Calculated properties

1. C$_{10}$H$_{14}$CdN$_{4}$O$_{4}$ (space group #2), electrons as charge carriers: r2SCAN + spin-orbit coupling 900 K Seebeck coefficient when doped to 1e+18 carriers per cubic centimeter -772 μV K⁻¹, 900 K Seebeck coefficient when doped to 1e+19 carriers per cubic centimeter -574 μV K⁻¹, 900 K Seebeck coefficient when doped to 1e+20 carriers per cubic centimeter -375 μV K⁻¹, 900 K Seebeck coefficient when doped to 1e+21 carriers per cubic centimeter -177 μV K⁻¹
2. Y$_{2}$WO$_{6}$ (space group #13), electrons as charge carriers: r2SCAN + spin-orbit coupling (remark: The electrons are so heavy that they may hop rather than move in bands, which the calculation assumes) 900 K Seebeck coefficient when doped to 1e+18 carriers per cubic centimeter -828 μV K⁻¹, 900 K Seebeck coefficient when doped to 1e+19 carriers per cubic centimeter -630 μV K⁻¹, 900 K Seebeck coefficient when doped to 1e+20 carriers per cubic centimeter -431 μV K⁻¹, 900 K Seebeck coefficient when doped to 1e+21 carriers per cubic centimeter -231 μV K⁻¹
3. Sr$_{2}$CrO$_{5}$ (space group #12), positive charge carriers (holes): HSE06 + spin-orbit coupling 900 K Seebeck coefficient when doped to 1e+18 carriers per cubic centimeter 766 μV K⁻¹, 900 K Seebeck coefficient when doped to 1e+19 carriers per cubic centimeter 567 μV K⁻¹, 900 K Seebeck coefficient when doped to 1e+20 carriers per cubic centimeter 368 μV K⁻¹, 900 K Seebeck coefficient when doped to 1e+21 carriers per cubic centimeter 163 μV K⁻¹
4. SrSi2B2O8 (space group Pnma), electrons: r2SCAN + spin-orbit coupling 900 K Seebeck coefficient when doped to 1e+18 carriers per cubic centimeter -554 μV K⁻¹, 900 K Seebeck coefficient when doped to 1e+19 carriers per cubic centimeter -357 μV K⁻¹, 900 K Seebeck coefficient when doped to 1e+20 carriers per cubic centimeter -172 μV K⁻¹
5. type-II clathrate Ge, positive charge carriers (holes): HSE06 900 K Seebeck coefficient when doped to 1e+18 carriers per cubic centimeter 745 μV K⁻¹, 900 K Seebeck coefficient when doped to 1e+19 carriers per cubic centimeter 550 μV K⁻¹, 900 K Seebeck coefficient when doped to 1e+20 carriers per cubic centimeter 354 μV K⁻¹, 900 K Seebeck coefficient when doped to 1e+21 carriers per cubic centimeter 173 μV K⁻¹
6. Li2La2Ti3O10 (space group I4/mmm), electrons: r2SCAN + spin-orbit coupling 900 K Seebeck coefficient when doped to 1e+18 carriers per cubic centimeter -594 μV K⁻¹, 900 K Seebeck coefficient when doped to 1e+19 carriers per cubic centimeter -396 μV K⁻¹, 900 K Seebeck coefficient when doped to 1e+20 carriers per cubic centimeter -206 μV K⁻¹, 900 K Seebeck coefficient when doped to 1e+21 carriers per cubic centimeter -86 μV K⁻¹
7. La$_{3}$MgAlS$_{7}$ (space group #173), positive charge carriers (holes): r2SCAN + spin-orbit coupling 900 K Seebeck coefficient when doped to 1e+18 carriers per cubic centimeter 711 μV K⁻¹, 900 K Seebeck coefficient when doped to 1e+19 carriers per cubic centimeter 513 μV K⁻¹, 900 K Seebeck coefficient when doped to 1e+20 carriers per cubic centimeter 317 μV K⁻¹, 900 K Seebeck coefficient when doped to 1e+21 carriers per cubic centimeter 137 μV K⁻¹
8. Mg$_{6}$GeO$_{8}$ (space group #225), electrons as charge carriers: r2SCAN + spin-orbit coupling 900 K Seebeck coefficient when doped to 1e+18 carriers per cubic centimeter -512 μV K⁻¹, 900 K Seebeck coefficient when doped to 1e+19 carriers per cubic centimeter -316 μV K⁻¹, 900 K Seebeck coefficient when doped to 1e+20 carriers per cubic centimeter -138 μV K⁻¹
9. NaYTiO$_{4}$ (space group #57), electrons as charge carriers: r2SCAN + spin-orbit coupling 900 K Seebeck coefficient when doped to 1e+18 carriers per cubic centimeter -668 μV K⁻¹, 900 K Seebeck coefficient when doped to 1e+19 carriers per cubic centimeter -470 μV K⁻¹, 900 K Seebeck coefficient when doped to 1e+20 carriers per cubic centimeter -272 μV K⁻¹, 900 K Seebeck coefficient when doped to 1e+21 carriers per cubic centimeter -85 μV K⁻¹
10. AgBi2InS5 (space group Cmc21), electrons: HSE06 + spin-orbit coupling 900 K Seebeck coefficient when doped to 1e+18 carriers per cubic centimeter -648 μV K⁻¹, 900 K Seebeck coefficient when doped to 1e+19 carriers per cubic centimeter -450 μV K⁻¹, 900 K Seebeck coefficient when doped to 1e+20 carriers per cubic centimeter -259 μV K⁻¹, 900 K Seebeck coefficient when doped to 1e+21 carriers per cubic centimeter -101 μV K⁻¹
11. Ba$_{5}$Bi$_{2}$OTe (space group #123), positive charge carriers (holes): r2SCAN + spin-orbit coupling (remark: The undoped crystal's own electrons and holes change the coefficient by 10 μV/K or more up to 10¹⁸ per cm³ at 600 K and up to 10¹⁹ at 900 K, and the second set's often at heavier doping and lower temperature too. Those values hang on the gap, and on giving electrons and holes the same relaxation time. r2SCAN usually makes a gap too narrow. HSE06 gives these bands a gap of 0.39 eV) 900 K Seebeck coefficient when doped to 1e+18 carriers per cubic centimeter 69 μV K⁻¹, 900 K Seebeck coefficient when doped to 1e+19 carriers per cubic centimeter 174 μV K⁻¹, 900 K Seebeck coefficient when doped to 1e+20 carriers per cubic centimeter 104 μV K⁻¹
12. InAl$_{2}$N$_{3}$ (space group #9), electrons as charge carriers: HSE06 + spin-orbit coupling 900 K Seebeck coefficient when doped to 1e+18 carriers per cubic centimeter -465 μV K⁻¹, 900 K Seebeck coefficient when doped to 1e+19 carriers per cubic centimeter -271 μV K⁻¹, 900 K Seebeck coefficient when doped to 1e+20 carriers per cubic centimeter -107 μV K⁻¹
13. CoIn$_{3}$ (space group #136), electrons as charge carriers: r2SCAN + spin-orbit coupling (remark: The undoped crystal's own electrons and holes change the coefficient by 10 μV/K or more up to 10²¹ per cm³ at 300 K, up to 10²¹ at 600 K and up to 10²¹ at 900 K, and the second set's often at heavier doping and lower temperature too. Those values hang on the overlap, and on giving electrons and holes the same relaxation time) 900 K Seebeck coefficient when doped to 1e+18 carriers per cubic centimeter -44 μV K⁻¹, 900 K Seebeck coefficient when doped to 1e+19 carriers per cubic centimeter -44 μV K⁻¹, 900 K Seebeck coefficient when doped to 1e+20 carriers per cubic centimeter -44 μV K⁻¹, 900 K Seebeck coefficient when doped to 1e+21 carriers per cubic centimeter -49 μV K⁻¹
14. beta-GaO(OH), electrons as charge carriers: HSE06 + spin-orbit coupling 900 K Seebeck coefficient when doped to 1e+18 carriers per cubic centimeter -489 μV K⁻¹, 900 K Seebeck coefficient when doped to 1e+19 carriers per cubic centimeter -294 μV K⁻¹, 900 K Seebeck coefficient when doped to 1e+20 carriers per cubic centimeter -122 μV K⁻¹
15. Ag2SiS3 (space group Cc), holes: HSE06 + spin-orbit coupling 900 K Seebeck coefficient when doped to 1e+18 carriers per cubic centimeter 801 μV K⁻¹, 900 K Seebeck coefficient when doped to 1e+19 carriers per cubic centimeter 602 μV K⁻¹, 900 K Seebeck coefficient when doped to 1e+20 carriers per cubic centimeter 404 μV K⁻¹, 900 K Seebeck coefficient when doped to 1e+21 carriers per cubic centimeter 204 μV K⁻¹
16. LaCuOS (space group #129), positive charge carriers (holes): r2SCAN + spin-orbit coupling 900 K Seebeck coefficient when doped to 1e+18 carriers per cubic centimeter 742 μV K⁻¹, 900 K Seebeck coefficient when doped to 1e+19 carriers per cubic centimeter 544 μV K⁻¹, 900 K Seebeck coefficient when doped to 1e+20 carriers per cubic centimeter 347 μV K⁻¹, 900 K Seebeck coefficient when doped to 1e+21 carriers per cubic centimeter 158 μV K⁻¹